Simulation summary

Formula  Space group  Method  Remark  Result
Zn<sub>2</sub>PdMg<sub>4</sub>  R-3m  MACE-MPA-0 (machine-learned potential)  -  formation energy -0.3 eV/atom
V<sub>2</sub>CaO<sub>4</sub>  Cmcm  DFT-PBEsol  not the ground state; doubtful  formation energy -2.6 eV/atom
Hf<sub>2</sub>LiN<sub>3</sub>  P-3m1  PET-OMAD-S+D3(BJ) (machine-learned potential)  -  volume 11 Å³/atom
Ru2NiSn  P4/mmm  LAK  doubtful: it includes the strain energy of another functional's geometry  formation energy 0.1 eV/atom